Calculated properties

At the r2SCAN meta-GGA level, RbCOF3 (P21/c) shows an a-axis lattice constant of 5.690 Å, a b-axis length of 7.344 Å, a unit cell dimension c of 8.889 Å and an angle between the a and c axes of the conventional cell of 90.86 °.
At the DFT-LDA level, a (10-10) film of PdTe2 (approximately 10 Å thick, with S on the outermost Te sites) shows a density of states within about 0.2 eV of the Fermi energy of 0.473 states/eV per atom.
According to DFT (PBEsol), tetragonal ordered AlAs0.5P0.5 (P-4m2) has a calculated density of 3.071 g/cc, a mean NN distance of 2.399 Å, an average bond length from As to its 4 closest atoms of 2.440 Å and an average bond length from P to its 4 closest atoms of 2.385 Å.
At the DFT (PBE) level, the (110) face of tetragonal CuAlTe2 (I-42d) (t_film = 10.8 Å) shows an electron affinity (EA) of 4.1 eV.
At the DFT (PBEsol) level, the (10-10) surface of HfTa2C3 (P-3m1) (8.3 Å film) shows a surface energy σ of 4.0 J/m2.
At the r2SCAN meta-GGA level, a sheet of MnAsS3 (remark: not the ground state) shows a density of states within about 0.4 eV of the Fermi energy of 0.488 states/eV per atom and a spin polarisation in the vicinity of the Fermi level of 0.28 %.
According to DFT-LDA, the (111) face of cubic Fe (Im-3m) (t_film = 12.7 Å) has a vacuum work function of 4.6 eV. When it is measured, the work function is 4.81 eV (bcc, single crystal, (111) face, photoemission).
At the PBE+D3(BJ) level, a sheet of BiBr3 (P-31m) (2 layers) shows a mean NN distance of 2.890 Å, a geometric thickness (center to center of the outermost atoms) of 9.785 Å and a mean interlayer distance of 6.438 Å.
At the DFT (PBEsol) level, the (11-20) surface of wurtzite ZnTe (P63mc) (4.4 Å film) shows a valence band maximum below the vacuum level of 5.7 eV. As measured, ZnTe (cubic) has an ionisation energy of 5.76 eV (298 K, photoelectric threshold).
According to revPBE, a neutral Al vacancy in AlN (F-43m) (54-atom cell) has a total magnetic moment per cell of 3 μB and a maximum local spin moment of 0.634 μB.
At the DFT-LDA level, the (11-20) surface of wurtzite ZnS (P63mc) (11.3 Å film) shows an electron affinity (EA) of 3.9 eV. In the lab, ZnS (phase not stated) shows an electron affinity of 3.9 eV (300 K).
At the PBE+rVV10L level, the (010) face of orthorhombic Ta2O5 (Cmmm) (t_film = 6.6 Å) (remark: doubtful: it includes the strain energy of another functional's geometry) shows a surface energy σ of 0.8 J/m2.